Simulation summary

| formula | space group | system | theory | remark | highest-frequency Γ mode without LO–TO splitting [1/cm] |
|---|---|---|---|---|---|
| hexagonal ZrAuZn₄ | No. 191 | under biaxial strain of +0.8% in the (112̄0) plane | r²SCAN | without LO-TO splitting | 223 |
| Sc4AsSb2Bi | P2/m | - | HSE06 | without LO-TO splitting | 271 |
| orthorhombic In₄AlPAs₄ | No. 44 | - | SOGGA11 | without LO-TO splitting | 334 |
| tetragonal Cd₂GeSiAs₄ | No. 121 | - | PBEsol | without LO-TO splitting | 373 |
| orthorhombic Ti₃Al₅ | No. 42 | - | MACE-MPA-0 (machine-learned potential) | without LO-TO splitting | 292 |
| orthorhombic Hf₂ZrVN₄ | No. 25 | - | PBEsol | without LO-TO splitting | 698 |
| Sr2IrRhN2 | Pmmm | - | r²SCAN | without LO-TO splitting | 850 |
| tetragonal RhPb₂ | No. 140 | - | HSE06 | without LO-TO splitting | 179 |
| hexagonal LaCu₂Ni₃ | No. 191 | - | PBEsol | without LO-TO splitting | 301 |
| NbMo4Si | Amm2 | -1% uniaxial strain along [001] | PBEsol | without LO-TO splitting | 304 |
| monoclinic NbOClBr₂ | No. 5 | uniaxially strained by -2.4% along [100], zero transverse strain | HSE06+D3(BJ) | without LO-TO splitting | 698 |
| Cd3ZnO4 | Cmmm | - | PBEsol | without LO-TO splitting | 479 |
| tetragonal CuGa₃Sb₂Se₂ | No. 115 | - | r²SCAN | without LO-TO splitting | 244 |
| trigonal Ga₃Al₂BP₆ | No. 156 | constrained to the Ga₃Al₂BAs₆ lattice | HSE06 | without LO-TO splitting | 682 |
| orthorhombic K₃H₂F | No. 71 | at p = 4.5 GPa | r²SCAN | without LO-TO splitting | 842 |
| rhombohedral YZrAs₂ | No. 166 | constrained to the YZrP₂ lattice | optB88-vdW | without LO-TO splitting | 267 |
| orthorhombic W₃Rh₅ | No. 38 | at p = 3 GPa | r²SCAN | without LO-TO splitting | 252 |
| rhombohedral ScFBrI | No. 160 | - | rVV10 | without LO-TO splitting | 308 |
| rhombohedral ordered Mg₀.₂₅Hg₀.₇₅Te | No. 160 | - | PBEsol | without LO-TO splitting | 250 |
| tetragonal Ca₄AsSeSCl | No. 119 | +1% axial strain in the [100] direction | PBEsol | without LO-TO splitting | 227 |
| tetragonal ordered Sc₀.₆₂₅Ga₀.₃₇₅N | No. 99 | - | PBEsol | without LO-TO splitting | 713 |
| NbPtAl2 | P4/mmm | +1.5% uniaxial strain along [001] | SevenNet-l3i5 (machine-learned potential) | without LO-TO splitting | 361 |
| HfTiLi | P4/nmm | - | r²SCAN | without LO-TO splitting | 327 |
| tetragonal SrCa₄Mg | No. 123 | - | HSE06 | without LO-TO splitting | 189 |
| orthorhombic Ag₂AsS₃ | No. 44 | under biaxial strain of -3% in the (100) plane | r²SCAN | without LO-TO splitting | 384 |
| orthorhombic Li₅AgCu₄ | No. 65 | uniaxially strained by -2.25% along [100], zero transverse strain | r²SCAN | without LO-TO splitting | 458 |
| orthorhombic TaW₂MoP₄ | No. 25 | - | PET-MAD-S 1.6 (machine-learned potential) | without LO-TO splitting | 452 |
| monoclinic ordered NbAs₀.₅P₀.₅ | No. 7 | +3.6% shear, axes [100] and [010] | PBEsol | without LO-TO splitting | 375 |
| tetragonal K₂CdSiTe₄ | No. 121 | +1.2% shear, axes [110] and [001] | r²SCAN | without LO-TO splitting | 342 |
| orthorhombic Hf₃CN₂ | No. 71 | - | r²SCAN | without LO-TO splitting | 618 |
| monoclinic TlSbF₄ | No. 5 | under biaxial strain of +2% in the (001) plane | HSE06 | without LO-TO splitting | 536 |
| tetragonal ZnGdPtGe₂ | No. 119 | - | SevenNet-l3i5 (machine-learned potential) | without LO-TO splitting | 253 |